Computed values

At the HSE06 level, a slab model of the (001) surface of BiAuO₂ (film thickness ~12 Å, plane indexed on the ordered lattice, As replacing the outermost Bi atoms) shows an E_vac − E_VBM of 6.06 eV.
According to WC, the (112̄0) rhombohedral AlAuS₂ surface in R3̄m, #166 (film thickness 12.3 Å) has an E_vac − E_VBM of 5.93 eV.